Simulation summary

HSE run on zinc-blende GaAs [F-43m, #216], Sb substitutional on Ga (Sb_Ga), lowest-energy configuration for each charge state finished: (+/2+) CTL above the VBM = 0.76 eV, pressure derivative of the (+2/+1) level position above the valence-band maximum = 12 meV/GPa, pressure coefficient of the (+2/+1) transition level relative to the conduction band, as depth below the CBM = 105 meV/GPa
DD-RSH-CAM + a hydrogenic model with r2SCAN's band mass run on BiSbTe3 [P2/m, #10], I substitutional on Te (I_Te), ordered alloy, 2n site with mixed 1 Sb / 2 Bi coordination, mean neighbour distance 3.04 Å (remark: an unsure finite-size correction; spin-orbit coupling matters here, and is left out; this method missed its lab check) finished: (0/+) CTL above the VBM = 0.47 eV, (0/+) CTL below the CBM = 0.00 eV
HISS run on argutite (GeO2), W substitutional on Ge (W_Ge), net magnetization 0 μB (q = +2), 1 μB (q = +1) (remark: this method missed its lab check) finished: (+/2+) CTL above the VBM = 1.95 eV, (+/2+) CTL below the CBM = 3.09 eV
HSE run on baddeleyite-type HfO2, vacancy–Si defect pair (V_O–Si_Hf), O site in a shell of 3 Hf, mean radius 2.08 Å, charge states 0 and -1 with net moments of 0 μB and 1 μB respectively finished: (-/0) CTL above the VBM = 4.57 eV, (-/0) CTL below the CBM = 1.15 eV
r²SCAN run on 4H-SiC, F–Si defect pair (F_i–Si_C), at the h site of C, total magnetic moment 0 μ_B for q = +1 and 1 μ_B for q = 0, metastable configuration for q = +1 (remark: one charge is never the lowest (negative U); this method missed its lab check) finished: (0/+) CTL above the VBM = 1.36 eV, (0/+) CTL below the CBM = 1.25 eV
DD-r2SCAN run on m-ZrO2, Si–Nb defect pair (Si_Zr–Nb_Zr), lowest-energy configuration for each charge state (remark: its two charges lie on unlike sites or axes; not checked against measurements) finished: (-/0) CTL above the VBM = 4.79 eV, pressure derivative of the (0/-1) level position above the valence-band maximum = 24 meV/GPa, pressure coefficient of the (0/-1) transition level relative to the conduction band, as depth below the CBM = -22 meV/GPa
r2SCAN with HSE06 band edges run on hexagonal La2O3, Ir substitutional on La (Ir_La) (remark: spin-orbit coupling matters here, and is left out; less sure for a partly filled d or f shell; r2SCAN misplaces the host's 4f levels; the host's gap may be too narrow) finished: (-/0) CTL above the VBM = 2.70 eV, (-/0) CTL below the CBM = 2.59 eV, (2-/-) CTL above the VBM = 3.06 eV, (2-/-) CTL below the CBM = 2.22 eV
HSE run on rhombohedral YOF [R-3m, #166], Pd at an interstitial site (Pd_i) (remark: a lower state may be missing; less sure for a partly filled d or f shell; the host's gap may be too narrow; this method missed its lab check) finished: (+/2+) CTL above the VBM = 2.12 eV, (+/2+) CTL below the CBM = 4.52 eV, (0/+) CTL above the VBM = 3.31 eV, (0/+) CTL below the CBM = 3.33 eV, (2-/0) CTL above the VBM = 5.72 eV, (2-/0) CTL below the CBM = 0.91 eV
HSE run on HfZrO4 [Pc], Sc on Hf's site next to Y on Zr's site, an ordered alloy, in its lowest form at each charge (remark: the pair may not be bound; not checked against measurements) finished: (2-/0) CTL above the VBM = 1.07 eV, pressure derivative of the (0/-2) level position above the valence-band maximum = -9 meV/GPa, pressure coefficient of the (0/-2) transition level relative to the conduction band, as depth below the CBM = 20 meV/GPa
DD-RSH-CAM run on Si2CN4 [Aea2, #41], S substitutional on N (S_N), site 8b, first coordination shell 1 × C, average site–C distance 1.21 Å (remark: the carriers may be the host's own; a charge may not be stable; this method missed its lab check) finished: (2-/-) CTL above the VBM = 6.01 eV, (2-/-) CTL below the CBM = 1.45 eV
DD-RSH-CAM run on Al7BN8 [Cm], Cr on Al's site, an ordered alloy, on the 4b site with 4 N neighbours at a mean 1.90 Å (remark: less sure for a partly filled d or f shell; a charge may not be stable; the carriers may be the host's own; this method missed its lab check) finished: (3-/2-) CTL above the VBM = 5.70 eV, (3-/2-) CTL below the CBM = 0.20 eV
HSE06 + a hydrogenic model with r2SCAN's band mass run on rhombohedral Bi2Se3 [R-3m, #166], Ag at an interstitial site (Ag_i) (remark: a lower state may be missing; spin-orbit coupling matters here, and is left out; less sure for a partly filled d or f shell; this method missed its lab check) finished: (0/+) CTL above the VBM = 0.84 eV, (0/+) CTL below the CBM = 0.00 eV